the (010) orthorhombic SrNbO$_3$ surface was studied in the study of adsorption in BEEF-vdW (on RPBE's structures), where its Bayesian error estimate for the CO adsorption energy (BEEF-vdW) equals 0.12 eV.

Sr$_{23}$PdNb$_4$O$_{32}$ [Cm] was studied in DFT-r2SCAN, where its E$_f$ equals -2.96 eV/atom.

the (103) Re$_2$Al surface [I4/mmm] was studied in RPBE, where its γ$_{surf}$ equals 2.52 J/m^2.

PbMg$_7$Sb$_8$F$_{40}$ [P1] was studied in DFT-r2SCAN, where its E$_f$ equals -2.95 eV/atom.